Simulation summary

## KCoO$_{2}$ in Cmme, +1% biaxial strain in the (110) plane
PBEsol results
net magnetic moment: 0.0 μB per atom